Calculated properties

We ran r2SCAN meta-GGA on a Cd₄SnS₃Te₂(112̄0) slab (R3m, rhombohedral) (8.3 Å thick layer) and found that its ionization potential (IP) is 5.43 eV.
We ran HSE12 on a PbCd₄Te₅(100) slab (Imm2, orthorhombic) (4.6 Å thick layer) and found that its ionization potential (IP) is 6.02 eV.
We ran HSEsol on the (11-20) surface of KCrO2 (P63/mmc) (7.6 Å film) (remark: not the ground state) and found that its ionization potential (IP) is 2.77 eV.
When a two-dimensional crystal of Bi₄Sb₂SeTe₈ is calculated with DFT-LDA, the ionization potential (IP) is 5.44 eV.
We ran HISS on a sheet of MgBi2Te4 (R-3m) (1 layer) and found that its ionization potential (IP) is 5.67 eV.
We ran HSE06 hybrid DFT on a KClF₂(112̄0) slab (R3̄m, rhombohedral) (10.8 Å thick layer) and found that its ionization potential (IP) is 7.41 eV.
When a gadolinium orthovanadate(100) slab (I4₁/amd, tetragonal) (3.6 Å thick layer) is calculated with r2SCAN meta-GGA, the ionization potential (IP) is 7.27 eV.
When a MgZn₂WN₄(100) slab (I4̄2m, tetragonal) (9.4 Å thick layer) is calculated with HSE06 hybrid DFT, the ionization potential (IP) is 6.41 eV.
We ran r2SCAN meta-GGA on a K₂MgGeS₄(100) slab (I4̄2m, tetragonal) (3.8 Å thick layer) and found that its ionization potential (IP) is 6.11 eV.
We ran mTASK on a NaBeP(112̄0) slab (P6̄m2, hexagonal) (14.6 Å thick layer) and found that its ionization potential (IP) is 4.06 eV.
We ran r2SCAN meta-GGA on a dimagnesium silicate(010) slab (Fddd, orthorhombic) (7.0 Å thick layer) and found that its ionization potential (IP) is 7.46 eV.
We ran SOGGA on the (010) surface of MgInBr3 (Pnma) (3.9 Å film) and found that its ionization potential (IP) is 6.16 eV.
We ran HSE06 hybrid DFT on an AcOH(110) slab (F4̄3m, cubic) (6.2 Å thick layer) and found that its ionization potential (IP) is 4.66 eV.
We ran DFT (PBEsol) on a SrPSe₃(100) slab (P2₁/c, monoclinic) (11.5 Å thick layer) and found that its ionization potential (IP) is 5.35 eV.
We ran r2SCAN+D3(BJ)-ATM on a ScCuOS(100) slab (P4/nmm, tetragonal) (10.8 Å thick layer) (remark: doubtful: the cells may differ in a second way, such as a distortion that only some of them made, so their differences needn't come from the stated change) and found that its ionization potential (IP) is 4.26 eV.
When a Ti₂GeO₆(001) slab (P4₂/mnm, tetragonal) (17.6 Å thick layer) is calculated with LDA+U, the ionization potential (IP) is 5.82 eV.
We ran HSE06 hybrid DFT on a matlockite-type BaFCl(100) slab (10.9 Å thick layer) and found that its ionization potential (IP) is 6.91 eV.
We ran TASK on a two-dimensional crystal of Sr₂TeBr₂ (R3̄m, rhombohedral) (thickness 1 layer) and found that its ionization potential (IP) is 6.18 eV.
When a Sr₅CaO₆(010) slab (C2/m, monoclinic) (5.4 Å thick layer) is calculated with HSE12, the ionization potential (IP) is 3.64 eV.
When a rock-salt silver monobromide(001) slab (Fm3̄m, cubic) (14.2 Å thick layer) is calculated with r2SCAN meta-GGA, the ionization potential (IP) is 5.58 eV. In the lab, AgBr (Fm-3m) shows an ionisation energy of 6 eV (p-type).
We ran r2SCAN meta-GGA on a SnZrBr₆(112̄0) slab (R3̄, rhombohedral) (10.2 Å thick layer) and found that its ionization potential (IP) is 6.88 eV.
We ran WC on an elemental silicon(100) slab (P2₁/m, monoclinic) (slab thickness 14.2 Å, H-passivated) and found that its ionization potential (IP) is 4.92 eV.
We ran N12-SX on Te(Se) in a sheet of Mg₂SeI₂ (1 out of 7) and found that its ionization potential (IP) is 6.56 eV.
When a Pb₂OF₂(100) slab (P4₂/nmc, tetragonal) (16.3 Å thick layer) is calculated with DFT (PBEsol), the ionization potential (IP) is 6.39 eV.
We ran rev-vdW-DF2 on a two-dimensional crystal of CuC₄NH₃I (P1̄, triclinic) (thickness 1 layer) and found that its ionization potential (IP) is 4.49 eV.
When a sheet of GeBiSbTe4 (Pm) (1 layer) is calculated with DFT-LDA (remark: doubtful), the ionization potential (IP) is 5.38 eV.
When a neutral Si vacancy (site 2 of 2) in a sheet of SiAs2 (48-atom cell) is calculated with r2SCAN meta-GGA, the ionization potential (IP) is 5.55 eV.
We ran HSEsol+SOC on the (11-20) surface of Rb2LiIrH6 (P-3m1) (5.9 Å film) and found that its ionization potential (IP) is 4.39 eV.
When a SrNiTeO₆(112̄0) slab (P312, trigonal) (10.0 Å thick layer) is calculated with HSE06 hybrid DFT (remark: doubtful: the cells may be in different spin or electronic states, so their differences needn't come from the stated change), the ionization potential (IP) is 7.40 eV.
We ran HSE06 hybrid DFT on a copper antimony disulphide(001) slab (C2/c, monoclinic) (10.6 Å thick layer) (remark: doubtful) and found that its ionization potential (IP) is 5.20 eV. In experiments on CuSbS2 (Pnma), the ionisation energy is 4.98 eV (XPS).
We ran N12-SX on a two-dimensional crystal of Hf₂Zr₃Se₁₀ (C2/m, monoclinic) (2 ML) and found that its ionization potential (IP) is 5.98 eV.
When a CdHgTe₂(001) slab (Pnma, orthorhombic) (6.0 Å thick layer) is calculated with HSE12s, the ionization potential (IP) is 4.98 eV.